Computed values

wurtzite ZnO with Ce on 2.08% of the cation sites and compensating vacancies on 2.08% of the cation sites, stress-free, one quasi-random Zn46CeO48 cell by r2SCAN+rVV10 => mean Bader charge of Zn 1.29 e, mean Bader charge of Ce 2.34 e, mean Bader charge of O -1.28 e
Li/Y co-doped rocksalt ZnO with 4.17% Li and 4.17% Y on the cation sites, fully relaxed Zn44Li2Y2O48 supercell, one special quasi-random structure by r2SCAN+rVV10 => mean Bader charge of Zn 1.33 e, mean Bader charge of Y 2.17 e, mean Bader charge of Li 0.90 e, mean Bader charge of O -1.35 e
Na/Al co-doped rocksalt ZnO with 8.33% Na and 8.33% Al on the cation sites, fully relaxed Zn40Na4Al4O48 supercell, one special quasi-random structure by r2SCAN+rVV10 => mean Bader charge of Zn 1.33 e, mean Bader charge of Al 2.58 e, mean Bader charge of Na 0.85 e, mean Bader charge of O -1.39 e
Ca-doped layered hexagonal Zn0.67Mg0.33O (4.17% of cation sites, layers held flat), fully relaxed Zn30Mg16Ca2O48 supercell, one special quasi-random structure by r2SCAN+rVV10 => mean Bader charge of Zn 1.30 e, mean Bader charge of Mg 1.74 e, mean Bader charge of Ca 1.50 e, mean Bader charge of O -1.45 e